Simulation summary

We ran DD-r2SCAN on substitutional magnesium on the hafnium site in m-HfO2 (total magnetization (μB): 1 for q = +1, 0 for q = 0) (remark: the same atoms are lower as another defect; from an extrapolated curve; such values missed their lab check) and found that its relaxation energy (charge +1, from the geometry of charge 0) is 1.24 eV and its Huang Rhys factor (charge +1, from the geometry of charge 0) is 33.
When substitutional phosphorus on the nitrogen site in β-Si3N4 (N site with 3 Si ligands, mean bond length 1.73 Å, net spin moment 0 μB when the charge is +2 and 1 μB when it is +1) is calculated with DD-r2SCAN (remark: one charge is never the lowest (negative U); such values missed their lab check), the relaxation energy (charge +2, from the geometry of charge +1) is 1.75 eV, the Huang Rhys factor (charge +2, from the geometry of charge +1) is 26, the effective phonon energy (charge +2, along the +2/+1 configuration coordinate) is 63 meV, the relaxation energy (charge +1, from the geometry of charge +2) is 2.18 eV, the Huang Rhys factor (charge +1, from the geometry of charge +2) is 68 and the effective phonon energy (charge +1, along the +2/+1 configuration coordinate) is 30 meV.
When substitutional sulfur on the carbon site in 4H-SiC (C_h site, net magnetic moment 1 μB when the charge is +1 and 0 μB when it is 0) is calculated with DD-r2SCAN (remark: such values missed their lab check), the relaxation energy (charge +1, from the geometry of charge 0) is 0.61 eV, the Huang Rhys factor (charge +1, from the geometry of charge 0) is 11, the effective phonon energy (charge +1, along the +1/0 configuration coordinate) is 53 meV, the relaxation energy (charge 0, from the geometry of charge +1) is 0.41 eV, the Huang Rhys factor (charge 0, from the geometry of charge +1) is 6.6 and the effective phonon energy (charge 0, along the +1/0 configuration coordinate) is 54 meV.
When a copper interstitial in alpha-quartz SiO2 (P3_221) (total magnetization (μB): 0 for q = +1, 1 for q = 0) is calculated with HSE06 hybrid DFT (remark: one charge is never the lowest (negative U); from an extrapolated curve; such values missed their lab check), the relaxation energy (charge 0, from the geometry of charge +1) is 1.81 eV.